1. SnAuBa [Imm2]: r2SCAN permittivity at 633 nm (ε1) 8.9, permittivity at 633 nm (ε2) 20